Y4SbSe3 (Cmmm)
functional: r2SCAN+rVV10
mean atomic volume: 25.1 Å^3/atom

Rb2TeF6 (I4/m)
functional: r2SCAN meta-GGA
mean atomic volume: 20.7 Å^3/atom

TmAu₃Al₇ (R3̄c)
functional: r2SCAN meta-GGA
electronic density of states at the Fermi level N(EF): 0.18 per eV per atom

SrMg2Ni9 (R-3m)
functional: r2SCAN meta-GGA
Ni–Ni nearest-neighbor distance: 2.38 Å
dNN(Mg–Ni): 2.80 Å
dNN(Sr–Ni): 2.82 Å

BiCm3O7 (Cmcm)
functional: r2SCAN meta-GGA
number of electrons in occupied 5f states per curium atom: 7.1
occupied Cm 5f band center relative to the VBM: -1.24 eV
occupation n_2p per O atom: 4.9
normalized first moment of the occupied O 2p projected density of states about the VBM: -3.07 eV

CrRh₂O₆ (P4₂/mnm)
functional: r2SCAN meta-GGA
Vzz(Cr): -5.27 ×10²¹ V/m²
ηQ(Cr): 0.25
Cr quadrupolar coupling magnitude: 19.1 MHz
Cr NQR frequency ν_NQR (highest line): 9.66 MHz
Vzz(Rh): -7.06 ×10²¹ V/m²
ηQ(Rh): 0.36

Ce₃Ni₂Ga₂ (Pbcm)
functional: r2SCAN meta-GGA
saturation magnetisation μ_0M_s: 0.24 T
spin polarization at EF: 49 %

MnCrCl₆ (C2)
functional: r2SCAN+U+rVV10
largest sphere-integrated spin magnetic moment: 3.79 Bohr magnetons

Ba₂Zn₂In (Cmmm)
functional: r2SCAN meta-GGA
real part of the dielectric function at 633 nm: -8.1
imaginary part of the dielectric function at 633 nm: 13

K₂NiVSe₄ (Fddd)
functional: HSE06 hybrid DFT
theoretical smallest valence-to-conduction band separation at the same k-point: 1.83 eV

RbLiPaS₃ (Cmcm)
functional: r2SCAN+rVV10 shifted to the HSE06 gap
theoretical energy difference ΔE (absorption onset minus band gap): 0.03 eV
photon energy hν at the 10 per micron onset of direct absorption: 4.94 eV
linear absorption coefficient (direct transitions, 589 nm): 0.00 per μm
ideal solar cell efficiency η (thickness L = 0.5 μm, direct absorption): 11.9 %

Cs4ZrO4 (P21/c)
functional: r2SCAN+rVV10
density-of-states mass of conduction electrons: 0.49 m₀
effective density of states in the conduction band at 300 K: 8.5e+18 cm⁻³
energy difference between the first and second conduction bands: 0.28 eV
hole effective mass mh*: 8.8 m₀
m*_DOS,h: 13 m₀
NV (300 K): 1.2e+21 cm⁻³

BaPdGe₂ (Pmmn)
functional: r2SCAN meta-GGA
PDOS(EF) of barium 5d orbitals per eV per atom of Ba: 0.30
PDOS(EF) of palladium 4d orbitals per eV per atom of Pd: 0.19
PDOS(EF) of germanium 4s orbitals per eV per atom of Ge: 0.016
PDOS(EF) of germanium 4p orbitals per eV per atom of Ge: 0.30

Ag₃SF (P2₁/c)
functional: r2SCAN meta-GGA
Vzz(S): 5.09 ×10²¹ V/m²
ηQ(S): 0.96
S quadrupolar coupling magnitude: 8.55 MHz
S NQR frequency ν_NQR (highest line): 4.89 MHz
Vzz(F): 4.61 ×10²¹ V/m²
ηQ(F): 0.83

Sc₂MgRh (P4/mmm)
functional: r2SCAN meta-GGA
Bader volume averaged over Sc sites: 13.2 Å³
Bader volume averaged over Mg sites: 22.2 Å³
Bader volume averaged over Rh sites: 31.3 Å³

Ti4N3 (C2/m)
functional: r2SCAN meta-GGA
mean Bader charge on titanium atoms: 1.40 e
mean Bader charge on nitrogen atoms: -1.87 e